First-principles data

Formula; Space group; System; Method; Electron effective mass [m_e]
orthorhombic Pb2LaNbO6; Pmm2; -; rVV10; 0.40
HfTiO4; P21/m; on the lattice of HfZrO4; DFT-PBE; 1.19